[revPBE] WMoS4, sheet, -2% uniaxial strain along a shortest lattice vector: electron affinity = 3.82 eV
[HSE06] GeSe (germanium(II) selenide), two-dimensional structure: electron affinity = 3.19 eV
[PBE] ScGe₂SbS₅, two-dimensional structure (remark: doubtful): electron affinity = 5.53 eV
[PBE] HfSnS4, sheet: electron affinity = 6.26 eV
[HSE06@PBE] GaTe, sheet: electron affinity = 3.64 eV
[PBEsol] P (elemental phosphorus), two-dimensional structure: electron affinity = 4.22 eV
[LDA] MoWSe₃Te, two-dimensional structure (remark: doubtful): electron affinity = 4.18 eV
[PBE+D3(BJ)] Sb₂Se₂Te, two-dimensional structure (remark: doubtful): electron affinity = 4.54 eV